Crystal, Symmetry, Functional, Remark, Result
CoNi2Pt, P4/mmm, r2SCAN meta-GGA, -, site magnetic moment (max.) 2.11 Bohr magnetons; magnetization 0.98 T; absolute value of the spin polarization at E_F 65 %; energy change from FM to the most stable non-FM ordering 80 meV per magnetic atom
NaTiO2, "Pmmn, #59", r2SCAN meta-GGA, -, site magnetic moment (max.) 0.57 Bohr magnetons; magnetization 0.00 T; absolute value of the spin polarization at E_F 0.00 %; energy change from FM to the most stable non-FM ordering -49.9 meV per magnetic atom
LiTiAu6, "Fm-3m, #225", r2SCAN meta-GGA, -, site magnetic moment (max.) 1.35 Bohr magnetons; magnetization 0.18 T; absolute value of the spin polarization at E_F 34 %; energy change from FM to the most stable non-FM ordering 62.2 meV per magnetic atom
Lu2FeCo3, "P4_332, #212", r2SCAN meta-GGA, -, site magnetic moment (max.) 2.70 Bohr magnetons; magnetization 0.74 T; absolute value of the spin polarization at E_F 57 %; energy change from FM to the most stable non-FM ordering 93 meV per magnetic atom
NaDy3Mn4B16, "Pm, #6", r2SCAN meta-GGA, 4f moments left out, site magnetic moment (max.) 2.03 Bohr magnetons; magnetization 0.00 T; absolute value of the spin polarization at E_F 3 %; energy change from FM to the most stable non-FM ordering -22 meV per magnetic atom
Cu2MnF6, "C2/m, #12", r2SCANh, -, site magnetic moment (max.) 4.18 Bohr magnetons; magnetization 0.00 T; energy change from FM to the most stable non-FM ordering -24 meV per magnetic atom
Ni2TiO4, "Fd-3m, #227", r2SCAN+U, -, site magnetic moment (max.) 1.69 Bohr magnetons; magnetization 0.64 T; energy change from FM to the most stable non-FM ordering 1 meV per magnetic atom
Mo2CF2, "P-3m1, #164", r2SCAN+D4, -, site magnetic moment (max.) 0.83 Bohr magnetons; magnetization 0.00 T; energy change from FM to the most stable non-FM ordering -66 meV per magnetic atom
CuPd3O4, "Pnnm, #58", r2SCAN+U, -, site magnetic moment (max.) 0.63 Bohr magnetons; magnetization 0.00 T; energy change from FM to the most stable non-FM ordering -8.8 meV per magnetic atom
Sc2CoRh, "P4/mmm, #123", r2SCAN meta-GGA, -, site magnetic moment (max.) 1.29 Bohr magnetons; magnetization 0.00 T; absolute value of the spin polarization at E_F 0.00 %; energy change from FM to the most stable non-FM ordering -42.8 meV per magnetic atom
Li5Ni4AlTi2O12, "C2, #5", r2SCAN meta-GGA, -, site magnetic moment (max.) 1.62 Bohr magnetons; magnetization 0.23 T; energy change from FM to the most stable non-FM ordering -3 meV per magnetic atom
Tm2Mo2O7, P1, r2SCAN+U, 4f moments left out, site magnetic moment (max.) 1.65 Bohr magnetons; magnetization 0.00 T; energy change from FM to the most stable non-FM ordering -3 meV per magnetic atom
CsBaSr2, "Fm-3m, #225", r2SCAN+rVV10, -, site magnetic moment (max.) 0.16 Bohr magnetons; magnetization 0.00 T; absolute value of the spin polarization at E_F 0.00 %; energy change from FM to the most stable non-FM ordering -17 meV per magnetic atom
MnAl2GeO6, "R3, #146", r2SCAN+U, -, site magnetic moment (max.) 4.10 Bohr magnetons; energy change from FM to the most stable non-FM ordering -5.1 meV per magnetic atom
Zn3Ti4N7, "R3, #146", r2SCAN meta-GGA, the magnetic order is undecided, site magnetic moment (max.) 0.13 Bohr magnetons; magnetization 0.07 T; absolute value of the spin polarization at E_F 57 %; energy change from FM to the most stable non-FM ordering 3 meV per magnetic atom
Bi2NiTiO6, "R3, #146", r2SCAN+U, -, site magnetic moment (max.) 1.70 Bohr magnetons; magnetization 0.00 T; energy change from FM to the most stable non-FM ordering -1 meV per magnetic atom